Calculated properties

HSEsol gives MgLaCu2Al (space group I-4m2) a lowest optical-branch frequency at the BZ center (negative for an imaginary mode) of 106.5 1/cm.
GGA-PBEsol gives AlB3N4 (space group P-4m2) (-1.5% uniaxial strain along [110]) a lowest optical-branch frequency at the BZ center (negative for an imaginary mode) of 271.2 1/cm, a κ_l,avg (300 K) of 241.2 W m-1 K-1, a lattice thermal conductivity perpendicular to the c axis at 300 K of 283.9 W m-1 K-1, a lattice thermal conductivity in the c direction at 300 K of 155.6 W m-1 K-1 and an isotropic average of the lattice thermal conductivity tensor at 300 K in the absence of isotopic disorder of 267.4 W m-1 K-1.
CHGNet 0.3.0 (machine-learned potential) gives CsCl-type rhodium aluminide (-3% biaxial strain in the (110) plane, other dimensions held) a lowest optical-branch frequency at the BZ center (negative for an imaginary mode) of 222.2 1/cm.
EAM (force field) predicts that TiNiPtAl (space group F-43m) (at 8 GPa) has a lowest optical-branch frequency at the BZ center (negative for an imaginary mode) of 145.5 1/cm.
r²SCAN gives CuAlSnS4 (space group I-4) (on the lattice of CuAlSnSe4) a lowest optical-branch frequency at the BZ center (negative for an imaginary mode) of 73.91 1/cm.
GGA-PBEsol gives epsilon-indium sulphide (-3% biaxial strain in the (11-20) plane, other dimensions held) a lowest optical-branch frequency at the BZ center (negative for an imaginary mode) of 61.17 1/cm.
r²SCAN predicts that CsLaSe2O8 (space group P-3m1) (remark: doubtful: two programs disagree under PBEsol) has a lowest optical-branch frequency at the BZ center (negative for an imaginary mode) of -44.61 1/cm.
CHGNet 0.3.0 (machine-learned potential) gives HfNbSi2O7 (space group C2) (on the lattice of HfVSi2O7) a lowest optical-branch frequency at the BZ center (negative for an imaginary mode) of 59.13 1/cm.